1. bare cubic TaN(100), distorted, tetrakis(dimethylamido)hafnium adsorbed on a full inhibitor layer of aniline (bound by aniline → C6H6N* + ½ H2; 3.9 per nm²), less one molecule per cell,, 1.54 nm² cell: r²SCAN+rVV10 (remark: not checked against measurements; its electronic state is in doubt; the ideal slab's distortion is peculiar to this cell) non-dissociative adsorption energy (negative if bound) -1.19 eV
2. bare Cu(111), (2,4-dimethylpentadienyl)(ethylcyclopentadienyl)ruthenium adsorbed on a full inhibitor layer of acetic acid (bound by AcOH → C2H3O2* + ½ H2; 6.7 per nm²), less one molecule per cell,, 1.48 nm² cell: rev-vdW-DF2//r²SCAN+rVV10 (remark: not checked against measurements) non-dissociative adsorption energy (negative if bound) -0.60 eV
3. clean (110) facet of W, MoO2Br2 adsorbed on a full inhibitor layer of aniline (bound by aniline → C6H6N* + ½ H2; 2.7 per nm²), less one molecule per cell,, supercell area of 1.48 nm²: rev-vdW-DF2//r²SCAN+rVV10 (remark: not checked against measurements) non-dissociative adsorption energy (negative if bound) -5.27 eV
4. bare TiN(100), MoO2Cl2 adsorbed on a full inhibitor layer of p-toluidine (bound by toluidine → C7H8N* + ½ H2; 5.6 per nm²), 1.78 nm² cell: r²SCAN+rVV10 (remark: not checked against measurements) non-dissociative adsorption energy (negative if bound) -0.52 eV
5. amorphous SiO2 with 4.1 OH per nm², TiBr4 adsorbed on a full inhibitor layer of (dimethylamino)trimethylsilane (bound by SiMe3(NMe2) + H* → SiC3H9* + C2H7N; 2.8 per nm²), less one molecule per cell,, 1.45 nm² cell: rev-vdW-DF2//r²SCAN+rVV10 (remark: not checked against measurements; one patch of a glass that a learned potential made; the slab has a lower form) non-dissociative adsorption energy (negative if bound) -0.44 eV
6. a-HfO2 (6.7 OH/nm²), tetraisopropoxohafnium adsorbed on a full inhibitor layer of acetic acid (bound by AcOH + OH* → C2H3O2* + H2O; 6.7 per nm²), less one molecule per cell,, supercell area of 1.19 nm²: ωB97M-V//r²SCAN+rVV10 (remark: not checked against measurements; a better pose may have been missed; crowded by its periodic images; one patch of a glass that a learned potential made) non-dissociative adsorption energy (negative if bound) -0.97 eV
7. bare TiSi2(001) in the C54 phase, (1-ethyl-1,4-cyclohexadiene)(ethylbenzene)ruthenium adsorbed, supercell area of 1.57 nm²: rev-vdW-DF2//r²SCAN+rVV10 (remark: not checked against measurements; the adsorbed molecule has a nearly broken bond; the slab has a lower form) non-dissociative adsorption energy (negative if bound) -3.22 eV
8. clean (0001) facet of Ru, MoO2Cl2 adsorbed on a full inhibitor layer of butanal (bound by butanal → C4H7O* + ½ H2; 3.8 per nm²), supercell area of 1.57 nm²: rev-vdW-DF2//r²SCAN+rVV10 (remark: not checked against measurements) non-dissociative adsorption energy (negative if bound) -1.21 eV
9. bare TiC(100), (cyclopentadienyl)tris(dimethylamido)hafnium adsorbed, 1.21 nm² cell: rev-vdW-DF2//r²SCAN+rVV10 (remark: not checked against measurements) non-dissociative adsorption energy (negative if bound) -1.36 eV
10. (NH2 + H)/Si(100)-(2×1) (1 NH2 and 1 H per dimer, all NH2 on the same side of the row), tetrakis(ethylmethylamido)hafnium adsorbed, supercell area of 1.18 nm²: rev-vdW-DF2//r²SCAN+rVV10 (remark: not checked against measurements; crowded by its periodic images) non-dissociative adsorption energy (negative if bound) -0.85 eV
11. amorphous WO3 with an OH density of 4.1 nm⁻², as a model of native W oxide, MoCl5 adsorbed on a full inhibitor layer of trimethoxy(propyl)silane (bound by Si(nPr)(OMe)3 + H* → SiC5H13O2* + CH4O; 2.0 per nm²), supercell area of 1.46 nm²: rev-vdW-DF2//r²SCAN+rVV10 (remark: not checked against measurements; one patch of a glass that a learned potential made) non-dissociative adsorption energy (negative if bound) -0.50 eV
12. bare β-Mo2N(001), MoO2Cl2 adsorbed, supercell area of 1.44 nm²: optB88-vdW//r²SCAN+rVV10 (remark: not checked against measurements; its electronic state is in doubt; r2SCAN+rVV10's magnetism here may be an artefact; the slab has a lower form) non-dissociative adsorption energy (negative if bound) -5.15 eV